Computed values

When a ferroelectric Pca2_1 Hf0.5Zr0.5O2(001) film sandwiched between Mo(110) electrodes under short-circuit conditions (8 cation planes thick, ordered alloy, bcc Mo strained to fit the film, abrupt single-domain model, polarization counted from cubic fluorite, with Ti in place of all the outermost cations at its top interface, at the top electrode) is calculated with RPBE on r²SCAN+rVV10 geometries (remark: the same calculation in r2SCAN+rVV10 missed its lab check; includes any change in the interface's bonding), the ΔφBn on switching P from pointing toward the electrode to pointing away from it is -0.90 eV. When a free-standing 0.44 nm diameter [10-10] nanowire of Ta2N (ditantalum nitride) (space group No. 164) (6 atoms per unit cell, composition Ta4N2) is calculated with r²SCAN (remark: magnetic here, unlike the bulk, perhaps spuriously; functionals differ widely on its moments), the Fermi-level density of states D(EF) after broadening (EF lying in the energy gap) is 0.0954 states/(eV atom).